Compound	Symmetry	System	Theory	Remark	Result
alpha-Al2O3	R-3c	pair made of a substitutional F impurity at the O site and a substitutional F impurity at the O site, minimum-energy configuration at every charge state	HSE06	the pair may not be bound; not checked against measurements	relaxation volume (charge +2, Fermi level at the valence band top) 4.3 Å³; relaxation volume (charge +2, Fermi level at the conduction band bottom) 20.7 Å³; slope of the formation energy with tensile biaxial strain in the (001) plane (charge +2, Fermi level at the valence band top) 67 meV/%; slope of the formation energy with tensile strain under uniaxial stress along [100] (charge +2, Fermi level at the valence band top, minimum over orientations) 11 meV/%; slope of the formation energy with tensile strain under uniaxial stress along [100] (charge +2, Fermi level at the valence band top, maximum over orientations) 47 meV/%
α-Ti	P63/mmc	interstitial N, in the lowest form on its migration path	r²SCAN	the same calculation in PBEsol missed its lab check	relaxation volume 4.5 Å³
diamond-cubic Ge	Fd-3m	C on Ge's site next to interstitial F, in its lowest form at each charge	HSE06	-	relaxation volume (charge -1, Fermi level at the valence band top) -20.5 Å³; relaxation volume (charge -1, Fermi level at the conduction band bottom) -28.7 Å³; slope of the formation energy with tensile biaxial strain in the (001) plane (charge -1, Fermi level at the valence band top, minimum over orientations) 110 meV/%; slope of the formation energy with tensile biaxial strain in the (001) plane (charge -1, Fermi level at the valence band top, maximum over orientations) 126 meV/%; slope of the formation energy with tensile strain under uniaxial stress along [110] (charge -1, Fermi level at the valence band top, minimum over orientations) 52 meV/%; slope of the formation energy with tensile strain under uniaxial stress along [110] (charge -1, Fermi level at the valence band top, maximum over orientations) 62 meV/%
monoclinic HfO2	P21/c	interstitial F, in the lowest form on its migration path	r²SCAN	not checked against measurements	relaxation volume (charge -1, Fermi level at the valence band top) 4.2 Å³; relaxation volume (charge -1, Fermi level at the conduction band bottom) 3.3 Å³